{"formula": "CsZnVP6O18", "sg": "P1", "xc": "HSE06", "computed E_g (direct) [eV]": 3.53}
{"formula": "Ba₁₀Bi₉LaO₃₀", "sg": "P-1", "xc": "r2SCAN", "E above hull [meV per atom]": 0.0, "cohesive energy [eV atom⁻¹]": 4.72, "mass density [g/cm3]": 7.72, "E_form (SOC) [eV atom⁻¹]": -2.030}
{"formula": "C₁₂H₂₀Cl₂N₂O₂Pd", "sg": "P2₁", "xc": "r2SCAN+rVV10", "splitting of the top two valence bands [eV]": 0.00}
{"formula": "Mn3(P2O7)2", "sg": "P1", "xc": "r2SCAN+U", "P–O nearest-neighbor distance [Å]": 1.49, "Mn–O nearest-neighbor distance [Å]": 1.87}